Computed values

Crystal, Symmetry, System, experiment, Functional, Remark, Result
NiNdGe₃, Cmmm, "(100)-oriented surface, no spin", -, DFT (r2SCAN), -, work function 4.10 eV
Zr₈ON₆, Fm3̄m, (100)-oriented surface, -, DFT (r2SCAN), -, surface energy 1.53 J/m2
NiTa2O6, P42/mnm, -, -, r2SCAN+U, -, free path beyond which half of the heat is carried at 300 K by the Boltzmann equation in r2SCAN+U 20.1 nm; share of the heat-carrying phonons' scattering that is by four-phonon collisions at 300 K by the Boltzmann equation in r2SCAN+U 11.9 %
HgMgNa₃SbO₆, C2, temperature: 300, -, "Boltzmann equation in PET-MAD, on a structure that the potential relaxed and DFT didn't", -, share of the lattice thermal conductivity that is tunnelling between modes at 300 K by the Boltzmann equation in a learned potential 20.67 %; share of the heat-carrying phonons' scattering that is by four-phonon collisions at 300 K by the Boltzmann equation in a learned potential 8.6 %; free path beyond which half of the heat is carried at 300 K by the Boltzmann equation in a learned potential 10.3 nm; lattice thermal conductivity along a at 300 K by the Boltzmann equation in a learned potential 2.35 W/(m K); lattice thermal conductivity along b at 300 K by the Boltzmann equation in a learned potential 1.98 W/(m K); lattice thermal conductivity along c at 300 K by the Boltzmann equation in a learned potential 1.63 W/(m K)
ordered Mg₀.₂Cd₀.₈Sb₀.₃As₁.₇, C2, (101̄)-oriented surface, -, r2SCAN+rVV10, may be polar, surface energy 0.75 J/m2
Zn₃BeCu₄, P4/mmm, -, -, DFT (r2SCAN), -, root-mean-square Fermi velocity 11.72 10⁵ m/s; plasma frequency along a 8.66 eV; plasma frequency along b 8.66 eV; plasma frequency along c 8.22 eV
Zn4Ga5Al3O16, R-3m, -, -, DFT (r2SCAN), -, density 5.61 g/cm³; energy above competing phases 8 meV/atom; cohesive energy 5.04 eV/atom
rock-salt thorium monoselenide, -, -, "density = 10.2 g/cm³ (NaCl type, X-ray density, X-ray diffraction)", DFT (r2SCAN), -, density 9.84 g/cm³; energy above competing phases 8 meV/atom; cohesive energy 5.94 eV/atom; states at Fermi level 0.72 per eV per atom